{"formula": "V₆C₅", "sg": "P3₁12", "case": "dilute solid solution of manganese", "xc": "DFT (r2SCAN)", "ΔH_sol(Mn) [eV]": 0.33, "Mn dissolution enthalpy under solute-saturated conditions [eV]": 0.45, "lattice volume change per dissolved manganese atom [Å3]": 0.1}